When C-substituted AlAs (F-43m, 1.56% C occupancy on the Al site, 3.4×10²⁰ cm⁻³) (periodic neutral impurities, r2SCAN lattice of the undoped host, spin-orbit coupling neglected) is calculated with TASK on r2SCAN geometries (remark: not checked against measurements), the calculated mean energy of the minority-spin C s level in the gap (above the valence band edge) is 1.76 eV, the calculated bottom of the minority-spin C s level in the gap (above the valence band edge) is 1.50 eV, the calculated top of the minority-spin C s level in the gap (above the valence band edge) is 1.83 eV, the filling of the minority-spin C s level in the gap is 4 % and the share on C of the minority-spin C s level in the gap is 25 %.